DFT results

the Ca-doped Σ3(110) twist grain boundary in bcc molybdenum (one segregated atom for every 0.84 nm² of boundary) was studied in r²SCAN (remark: only its sign was checked against measurements), where its Rice-Wang ΔW_sep per solute, no solute migration to a better surface site after cleavage (< 0 embrittling) equals -3.26 eV and its areal change in separation energy caused by the solute, with no solute rearrangement to other sites on the fracture surface equals -0.62 J m⁻².